DFT results

compound	symmetry	functional	number of electrons in occupied 4d states per Y atom	DOS-weighted average of E − E_F over occupied Y 4d states [eV]	number of electrons in occupied 4s states per Ga atom	DOS-weighted average of E − E_F over occupied Ga 4s states [eV]	number of electrons in occupied 4p states per Ga atom	DOS-weighted average of E − E_F over occupied Ga 4p states [eV]
Ga1 Te4 Y5	I4/m	r2SCAN+rVV10	2.1	-3.07	1.2	-6.23	2.7	-1.39